1. ScTe (P63/mmc, hexagonal), W_Sc center, 25% W: GGA-PBEsol DOS near EF (about ±0.4 eV) 0.700 states/eV per atom
2. ordered Ta0.25Nb1.75N (P3m1, trigonal), C_N center (site 2 of 4), 1 in 16: GGA-PBEsol DOS near EF (about ±0.4 eV) 0.402 states/eV per atom
3. Al5Fe (P21/m, monoclinic), neutral Fe_i center, 36-atom cell: revTPSS DOS near EF (about ±0.4 eV) 0.419 states/eV per atom
4. Al2Ti (I4/mmm, tetragonal), neutral Ti_Al center, 27-atom cell: r²SCAN DOS near EF (about ±0.4 eV) 0.582 states/eV per atom
5. CaW2B6 (Immm), neutral N interstitial, 27-atom cell: vdW-DF3-opt2 DOS near EF (about ±0.4 eV) 0.267 states/eV per atom
6. Mo2WTaSe8 (Imm2, orthorhombic), Al_Mo center, 1 in 4: rev-vdW-DF2 (remark: doubtful: the cells may differ in a second way, such as a distortion that only some of them made, so their differences needn't come from the stated change) DOS near EF (about ±0.4 eV) 0.523 states/eV per atom
7. In3Al2N3As2 (Cm), neutral In vacancy (site 1 of 3), 30-atom cell: HSE (remark: doubtful: a missing or small moment may come from starting with too little spin, or none) DOS near EF (about ±0.4 eV) 0.191 states/eV per atom
8. IrCoNi4Al6 (I4mm), neutral Ni-on-Al antisite (next to 6 Al, 2 Co, 2 Ir and 4 Ni), 24-atom cell: DFT-LDA DOS near EF (about ±0.4 eV) 0.592 states/eV per atom
9. Sn2V5Ti (P-4m2, tetragonal): HSE DOS near EF (about ±0.4 eV) 0.938 states/eV per atom
10. WCs2ClBr5 (I4mm, tetragonal): HISS (remark: doubtful: it relaxed to a cell whose proportions differ from the given one's by over 8%) DOS near EF (about ±0.4 eV) 0.008 states/eV per atom
11. AlPt4La2Ge3 (P-4m2, tetragonal): r2SCAN+SOC DOS near EF (about ±0.4 eV) 0.521 states/eV per atom
12. Ni12Pt2Si7 (P-6, hexagonal), Co_Ni center (site 4 of 4), 8.33% Co: HSEsol (remark: doubtful: the cell isn't fully relaxed) DOS near EF (about ±0.4 eV) 0.235 states/eV per atom, spin polarisation near the Fermi level -5.28 %, M_tot per cell 1.527 μ_B, maximum local spin moment 1.771 μ_B
13. Ga2Ca2Sr (P4/mbm, tetragonal), neutral Va_Sr center, 30-atom cell: GGA-PBEsol (remark: doubtful) DOS near EF (about ±0.4 eV) 0.770 states/eV per atom
14. PdLa2Si3 (Fmmm, orthorhombic), Y_La center (next to 4 Pd and 8 Si), 1 in 8: r2SCAN+SOC DOS near EF (about ±0.4 eV) 0.419 states/eV per atom
15. Ni7Fe (I4/mmm, tetragonal), neutral Va_Ni center (next to 2 Fe and 10 Ni), 32-atom cell: r²SCAN DOS near EF (about ±0.4 eV) 0.860 states/eV per atom, spin polarisation near the Fermi level -67.75 %, M_tot per cell 31.61 μ_B, maximum local spin moment 3.204 μ_B
16. InZnLa (P31m, trigonal), Al_Zn center (next to 3 In and 6 La), 1 in 9: r²SCAN DOS near EF (about ±0.4 eV) 0.622 states/eV per atom
17. GaTi2C MAX phase, vanadium-for-Ga substitution, 25% V: r²SCAN DOS near EF (about ±0.4 eV) 0.519 states/eV per atom
18. InSb (Cmcm, orthorhombic): SOGGA DOS near EF (about ±0.4 eV) 0.417 states/eV per atom
19. Ti2Se3 (P21/m), neutral Ti interstitial, 30-atom cell: r²SCAN DOS near EF (about ±0.4 eV) 0.722 states/eV per atom
20. Ti5ZrC6 (P-3m1, trigonal), N_C center (site 1 of 3), 1 in 24: r2SCAN+rVV10 DOS near EF (about ±0.4 eV) 0.145 states/eV per atom
21. Ga3Ta2Hf3 (P-31m, trigonal), neutral Va_Hf center, 48-atom cell: r²SCAN DOS near EF (about ±0.4 eV) 0.596 states/eV per atom
22. Ni2PtCoSi5 (P3m1, trigonal): r2SCAN+SOC DOS near EF (about ±0.4 eV) 0.357 states/eV per atom
23. Ga2AgSc2 (C2/m, monoclinic), Ti_Sc center (next to 4 Ag and 6 Ga), 1 in 12: r²SCAN DOS near EF (about ±0.4 eV) 0.605 states/eV per atom
24. SnGa2Y5 (Fmmm, orthorhombic), neutral Va_Ga center, 32-atom cell: HSE DOS near EF (about ±0.4 eV) 0.734 states/eV per atom